reaction Ni(dmap)2* → Ni(CH3N(CH2)CH2CH(CH3)O)(dmap)* + H* on Ni(111), dmap: 1-dimethylamino-2-propoxide / harmonic transition-state theory on rev-vdW-DF2 (remark: this method missed its lab check on barriers) / log10 of the forward rate coefficient in s⁻¹ at 200 °C 5.6 / log10 of the forward rate coefficient in s⁻¹ at 300 °C 6.8 / log10 of the forward rate coefficient in s⁻¹ at 400 °C 7.7 / log10 of the site-normalized backward rate constant in s⁻¹ at unit coverages, 300 °C 2.7 / common logarithm of the reaction probability per molecule striking the surface from the gas at 300 °C 0.0